Formula & Symmetry & Functional & Energy of mixing from Sn and Ge in the Ia-3 structure [meV/atom] \\
\hline
ordered Sn0.25Ge0.75 & Cc & PET-OMAD-S (machine-learned potential) & 19.65 \\